r2SCAN+D4 run on trigonal TaSc₆Te₇I₇ in P3 finished: sliding barrier ΔE_slide = 1.35 meV/Å^2, interlayer slip barrier (harder-to-shear interface if there are two) = 1.35 meV/Å^2
r2SCAN+rVV10 run on orthorhombic Ni₂₃Ge₆Se₄ in C222 finished: net magnetic moment μ = 0.0 μB/atom
DFT-r2SCAN run on hexagonal potassium lanthanum tetrafluoride in P6̄ finished: volume = 15 Å^3/atom
DFT-r2SCAN run on monoclinic Ti₈CaO₆(113̄) slab in P2/m finished: vacuum work function = 3.3 eV
DFT-r2SCAN run on Pd2PtAl6 in P-3m1 finished: theoretical E_gap = 0.0 eV
an optimally tuned hybrid (PBE-based) run on tetragonal WBaS₄ in I4₁/acd finished: tuned short-range Fock exchange fraction α = 26.9 %, spread of the WF selected for tuning = 2.26 Å²
DFT-HSE06 run on NiHfO3 in R3c finished: max. atomic moment = 1.69 μB, net magnetization = 0.00 T, FM stabilisation energy against the most favourable competing order = -15 meV per magnetic atom
DFT-HSE06 run on GdTaO4 in C2/c finished: theoretical direct band gap = 5.83 eV
r2SCAN+D4 run on monoclinic UO₂(SeO₃) (uranyl selenite) in P2₁/m, (100) face finished: surface formation energy = 0.2 J/m²
DFT-r2SCAN run on tetragonal In₃Cu₃Pd₄Ni₂ in P4/mmm finished: calculated density = 10.23 g/cc, signed distance to the hull of all other phases (positive above) = 96 meV atom⁻¹, E_coh = 3.96 eV/atom, density of states at the Fermi energy = 0.42 per eV per atom
DFT-HSE06 run on hexagonal Al₂Te₃ (aluminium telluride) in P6₁ finished: theoretical direct band gap = 2.24 eV; vs measured: Al2Te3 (wurtzite, P63mc): optical gap = 2.2 eV (300 K)
HSE06 with spin-orbit coupling run on tetragonal Ga₁₁InCu₄As₈S₈ in P4̄m2 finished: theoretical E_gap = 1.2 eV
DFT-r2SCAN run on cubic TaScC in F4̄3m finished: volume = 15 Å^3/atom
DFT-r2SCAN run on orthorhombic SrLi₂S₂ in Pnma finished: volume = 19 Å^3/atom
DFT-r2SCAN run on triclinic Al₂In₂Zn₃CdAs₄S₄(100) slab in P1 finished: surface formation energy = 0.4 J/m²
r2SCAN+rVV10 run on CaTe in P63/mmc finished: energy separation to the next conduction band at the CBM = 0.44 eV, smallest energy separation to the next band among states near the valence band maximum = 0.91 eV, effective hole mass mh* along the direction of smallest mass = 0.20 m_e, effective hole mass mh* along the direction of largest mass = 0.75 m_e, magnitude of the exchange splitting of the valence band edge = 0.00 eV, vertical energy spacing from the valence band edge to the next band below = 1.06 eV